TcAl₂ (I4/mmm) was studied in r²SCAN, from the Fermi surface, where its mean plasma frequency equals 3.65 eV.

Within HSE06, Mg₂Al₂Se₅ (P3̄m1) is found to have a theoretical least direct gap of 2.14 eV and a theoretical band gap with spin-orbit coupling of 2.00 eV.

Within HSE06, LaYB₂O₆ (P1̄) is found to have a theoretical least direct gap of 6.85 eV.

The (100) surface of Ti3TaN4 (Pm-3m) was studied in r²SCAN+rVV10, where its surface energy equals 1.84 J/m2.